DFT results

[r2SCAN] MoC in P-6m2, dissolved Au, rich limits set by the pure elements or spontaneous vacancies, ignoring other compounds (remark: this method missed its lab check; this route is in doubt): equilibrium activation energy Q for diffusion via C vacancies in the Mo-rich limit, measured from its lowest-energy site = 7.21 eV, C-rich equilibrium activation enthalpy of diffusion via V_C, with its most stable site as the zero of energy = 8.49 eV
[RPBE on r2SCAN geometries] CTi in Fm-3m, cubic, Ge impurity, chemical-potential range limited by precipitation of the pure elements or by vacancies forming spontaneously, without other compounds as competing phases (remark: the same calculation in r2SCAN missed its lab check): equilibrium activation energy Q for diffusion via C vacancies in the Ti-rich limit, measured from its lowest-energy site = 2.24 eV, C-rich equilibrium activation enthalpy of diffusion via V_C, with its most stable site as the zero of energy = 2.74 eV